Computed values

monoclinic IrN2 (P21/c), -1.2% biaxial strain in the (010) plane / DFT (PBEsol) / energy relative to the unstrained cell 7.935 meV/atom / mean in-plane stress, positive in tension -12.03 GPa